Calculated properties

According to rev-vdW-DF2, Zn(acac) adsorbed on Pt(111) (acac: acetylacetonate) has an adsorbate net charge from Bader charge analysis of 0.57 e, a ΔΦ (after minus before adsorption) at one adsorbate per 1.29 nm² of -1.10 eV and a highest harmonic vibrational frequency of the adsorbate of 3050 cm-1. At the rev-vdW-DF2//r2SCAN+rVV10 level, NH₃ adsorbed on silicon (100)-(2×1) with one OH and one H on every dimer, the OH groups lined up on the same side of the row (not dissociated, surface concentration 0.85E14 cm-2) (remark: not checked against measurements) shows an adsorbate binding energy E_b (more negative = stronger binding) of -0.70 eV. At the ωB97M(2)//PBE0-D3(BJ) level, the gas-phase reaction MoOI2 → MoOI + I (remark: not checked against measurements) shows a ΔH_r(T = 298 K) of 308.4 kJ mol⁻¹. At the r²SCAN level, an In atom (bonded to 4 O and 1 H; to 4 O without the defect; 1.96 Å from the defect) at interstitial H (charge -1; as H on metal; nearest metals In at 1.9 Å, In at 2.0 Å, In at 3.2 Å, In at 3.4 Å and In at 3.5 Å) in amorphous In-Ga oxide (In:Ga = 3:1) (remark: such values missed their lab check, which had only other elements; a learned potential made the glass; usually not the lowest form at this charge; the sign means little, as η is near 1) shows a C_Q(¹¹⁵In) of -240 MHz and an electric-field-gradient (EFG) asymmetry η of 0.97. According to HSE06 on r2SCAN geometries (VASP), Be substituting for Al at an intrinsic stacking fault (ISF) on (111) in AlP [F4̄3m, cubic] (in the q = -1 charge state) (remark: not checked against measurements; uncertain by about 0.005 eV from the potential step across the fault) has a dopant segregation energy at the site closest to the fault plane, taken from the side of the polar fault with the lower dopant energy, negative values meaning segregation is favored of 0.051 eV and a dopant segregation energy at the most favorable site near the fault, taken from the side of the polar fault with the lower dopant energy, negative values meaning segregation is favored of -0.002 eV. At the harmonic transition-state theory on rev-vdW-DF2 level, the reaction POF3* → PF2O* + F* on Rh(211) (remark: this method missed its lab check on barriers) shows a lg(k_fwd/s⁻¹) at 200 °C of 10.8, a lg(k_fwd/s⁻¹) at 300 °C of 11.1, a lg(k_fwd/s⁻¹) at 400 °C of 11.4, a log10 of the backward rate constant in site⁻¹ s⁻¹ at 300 °C and unit coverages of 1.8 and a log10 of the reactive sticking probability at 300 °C of 0.0. At the HISS level, a water interstitial (H2O or 2 OH) in a-InGaZnO₄ (low density, 5.24 g cm⁻³) (at a site beside a void where it rests at charge 0 as two hydroxyls, with O bonded to Ga at 1.97 Å, Zn at 2.06 Å, In at 2.42 Å, and O bonded to Ga at 1.96 Å, Ga at 1.98 Å) (remark: a learned potential made the glass; not checked against measurements, and a related check on crystals missed; one site in one model) shows a ΔE(molecule → 2 OH) of -0.47 eV. At the transition-state theory on optB88-vdW//r2SCAN+rVV10 level, Hf(NO3)4 adsorbed on methylated amorphous SiO₂ with 2.8 Si-CH₃/nm² and 1.4 OH/nm² (model of SiOCH) (1.45 nm² of surface per supercell) (remark: not checked against measurements; one patch of a glass that a learned potential made; the slab may have a lower form) shows an Arrhenius activation energy E_a,des for desorption of the intact molecule, T = 250 °C of 1.06 eV, a 150 °C rate constant for desorption as the intact molecule, as log10(k/s⁻¹) of 6.7, a 250 °C rate constant for desorption as the intact molecule, as log10(k/s⁻¹) of 9.2, a 350 °C rate constant for desorption as the intact molecule, as log10(k/s⁻¹) of 10.8 and a 450 °C rate constant for desorption as the intact molecule, as log10(k/s⁻¹) of 11.9. At the ωB97X-D3(BJ) level, gaseous C2F3Cl⁻ (doublet, anion of: chlorotrifluoroethylene) shows a zero-point vibrational energy (ZPVE) of 0.465 eV, a lowest harmonic frequency of 51 cm-1 and a harmonic wavenumber of the highest-frequency mode of 1782 cm-1. At the r2SCAN+rVV10 level, an isolated Cu adatom on Cu(111) with 0.25 ML of Ti substituted into the surface layer (remark: the added element's arrangement is assumed) shows a nearest Cu neighbor distance in the transition-state geometry of the most favorable hop of 2.26 Å, a perpendicular height at the transition state for the most favourable hop, referenced to the clean surface's highest atom of 1.70 Å, a q_Bader at the saddle point of the easiest hop of -0.16 e and a size of the adatom's Hirshfeld spin moment at the activated state of the easiest hop of 0.11 Bohr magnetons. At the transition-state theory on optB88-vdW//r2SCAN+rVV10 level, the reaction InCp → In* + C5H5* (InCp = (cyclopentadienyl)indium) on clean Mo(110) (1.12 nm² periodic slab, gas held at 10 Pa) (remark: r2SCAN+rVV10 missed its lab check on sticking probabilities; a higher saddle may lie on the way; the adsorbed molecule has a nearly broken bond) shows a log10 of the site-normalized net reaction rate in s⁻¹ at 150 °C, with competing channels neglected of 4.3, a log10 of the site-normalized net reaction rate in s⁻¹ at 250 °C, with competing channels neglected of 4.2, a log10 of the site-normalized net reaction rate in s⁻¹ at 350 °C, with competing channels neglected of 4.2 and a log10 of the site-normalized net reaction rate in s⁻¹ at 450 °C, with competing channels neglected of 4.2. At the GGA-PBEsol level, a cobalt substitutional (Co_Au) in Au [Fm3̄m, cubic] (remark: this method missed its lab check) shows a hydrostatic strain-induced shift in formation energy at ΔV/V = -1.5% of -88 meV, a hydrostatic strain-induced shift in formation energy at ΔV/V = +1.5% of 81 meV, a strain-induced change in formation energy, (111) biaxial strain of -2% of -98 meV, a strain-induced change in formation energy, (111) biaxial strain of +2% of 51 meV, a ΔE^f (σ ∥ [100], ε = -1%) of -5 meV and a ΔE^f (σ ∥ [100], ε = +1%) of 3 meV.